Simulation summary

NbCo2Sn in Fm-3m was studied in HISS, where its N(E) within ~0.2 eV of EF equals 0.191 states/eV per atom, its near-EF spin polarization equals 92.08 % and its highest spin moment of any atom equals 1.661 μ_B.